Calculated properties

At the PBEsol level, Sc3GaAlN5 (space group R3m) (+3% uniaxial strain along [0001]) (remark: without LO-TO splitting) shows a highest zone-center phonon frequency of 732 cm-1.
According to vdW-DF, IrLa (space group Cmcm) has a volume of 24.9 Å³/atom.
At the r²SCAN level, tricopper silicide (Cu₃Si) (space group Pmmm) shows an electron-phonon coupling constant λ of 0.395 and an electrons' mean free path at 300 K of 12.14 nm.
According to r²SCAN, ScCa₂N₃ (space group Immm) has a theoretical band gap of 0.00 eV.
According to PBEsol, Zn₂CdMgTe₄ (space group P4̄2m) has an elastic Debye temperature of 192.1 K.
At the SevenNet-l3i5+D3(BJ) (machine-learned potential) level, Ti₂S₄Br₃Cl (space group P1) shows a formation energy of -1.18 eV/atom.
At the WC level, NbAsP (space group C2/m) shows a volume of 17.1 Å³/atom.
According to HSE06, TiRuGa (space group Imma) has a theoretical band gap of 0.00 eV.
According to SevenNet-0+D3(BJ) (machine-learned potential), ordered Sr₀.₅Ca₀.₅I₂ (space group P2/m) (+2% biaxial strain in the (100) plane) has a volume of 42.4 Å³/atom.
At the HSE06 level, ZrCuSiAs-type ZnLaAsO shows a volume of 19.1 Å³/atom.
At the PBEsol level, CuAgAu₂ (space group P4/mmm) shows a bulk modulus of 157 GPa.
According to PBEsol, Ag₂AuNi (space group R3m) has a lowest optical phonon at the zone centre (negative if imaginary) of 53.83 cm⁻¹.